We ran optB88-vdW on the (001) La₂CrO₆ surface [C2/c] (8.0 Å thick film) (remark: doubtful: it includes the strain energy of another functional's geometry) and found that its surface energy is 0.91 J/m2. We ran DFT (LDA) on a neutral Ga-on-As antisite defect in Ga₄P₂AsSb [Pm] (supercell size: 32 atoms) and found that its theoretical gap between filled and empty levels is 0.000 eV. We ran HSE12 on a nanosheet of InNbO₃ [R3̄] (number of layers: 4) and found that its electron affinity is 3.02 eV. When EuRh₃B [R3̄m] is calculated with DFT (PBEsol), the density of states within about 0.4 eV of the Fermi level is 2.042 states/eV per atom, the spin polarisation near the Fermi level is 70.56 % and the largest spin moment on one atom is 6.413 μB.